DFT results

Compound	Symmetry	Theory	Electronic mean free path λ at T = 300 K weighted by contribution to the current [nm]	Current spin polarization (majority spin positive) [%]
YTiGe	I4/mmm, no. 139	GGA-PBEsol	2.7	46